With DD-RSH-CAM, we obtain for C in an interstitial position (C_i) in zinc-blende ZnS (remark: a lower state may be missing; this method missed its lab check) a charge-state transition level (+1/0) referenced to the VBM of 1.83 eV, a charge-state transition level (+1/0) under the CBM of 2.26 eV, a charge-state transition level (0/-1) referenced to the VBM of 3.04 eV, a charge-state transition level (0/-1) under the CBM of 1.05 eV, a charge-state transition level (-1/-2) referenced to the VBM of 3.51 eV and a charge-state transition level (-1/-2) under the CBM of 0.58 eV.